DFT results

1. MgBeS2 in I-42d: a search for surface states (r²SCAN) (remark: may differ on a face or cut of like energy) theoretical reach of empty surface states into the gap 0.00 eV, theoretical reach of filled surface states into the gap 0.01 eV, theoretical part of the gap that surface states fill 0.01 eV
2. (101) Zn16Si16Sb31P surface in C2: r2SCAN (remark: may be polar) surface energy 0.65 J/m²
3. MgZnGeS4 in I-4: HSE06 theoretical band gap 3.18 eV
4. ScHf4C3N2 in R-3m: r2SCAN energy of formation -1.52 eV per atom
5. LiWRu2 in Fm-3m: r2SCAN shear modulus 92 GPa, Young's modulus 245 GPa
6. (10-1) Sc2Se2S surface in C2/m: r2SCAN surface energy 0.49 J/m²
7. Hf20RhAg3Sn12 in P-31m: r2SCAN net moment 0.00 μB per atom
8. (310) zircon-type dysprosium arsenate surface: r2SCAN surface energy 0.91 J/m²
9. Ti4MoCo in Cmmm: r2SCAN bulk modulus 135 GPa
10. (110) PdAlSn surface in F-43m: r2SCAN surface energy 1.00 J/m²
11. Ba4Al2Te2S5 in P4/mbm: HSE06 theoretical least direct gap 3.59 eV, theoretical band gap with spin-orbit coupling 3.38 eV
12. (100) La2YTe4 surface in I-42d, slab: large: r²SCAN+rVV10 adsorption energy of H by the try's functional -0.64 eV